Calculated properties

Calculations on Au2PtZn7 (space group P3m1) with r2SCAN meta-GGA (remark: metallic, and in good metals electrons carry most of the heat) yield a B/G ratio of 8.62, a vl of 3.45 km s⁻¹, a shear sound velocity of 1.09 km s⁻¹, an average acoustic velocity of 1.24 km s⁻¹, a Debye temperature θD of 145 K and a κ_min of 0.48 W m-1 K-1.
Calculations on Sr3Mn2IrO9 (space group P-3m1) with r2SCAN+U yield a Mn 3d orbital occupancy per atom of 4.9, a centroid of the occupied Mn 3d PDOS (EF = 0) of -4.09 eV, an Ir 5d orbital occupancy per atom of 6.1, a centroid of the occupied Ir 5d PDOS (EF = 0) of -5.67 eV, an O 2p orbital occupancy per atom of 5.1 and a centroid of the occupied O 2p PDOS (EF = 0) of -3.64 eV.